Simulation summary

When hexagonal Ca2Mg3Ir [P63/mmc] is calculated with DFT (r2SCAN), the formation energy from the elements is -0.23 eV/atom.

When tetragonal MnPt8 [I4/mmm] is calculated with DFT (r2SCAN), the formation energy from the elements is -0.24 eV/atom.